Simulation summary

crystal, symmetry, case, theory, result
As2OSeS, "C2/m, no. 12", -, HSE06+D3, calculated density 4.548 g/cm³; average distance from each atom to its closest neighbor 2.097 angstrom; a 10.82 angstrom; b-axis length 3.884 angstrom; unit-cell parameter c 9.826 angstrom; β (conventional cell) 101.7 °
BaV2O6, C2/m, "(010) surface, 5.6 Å film", HSE06, theoretical smallest valence-to-conduction band gap at the same k-point 4.702 eV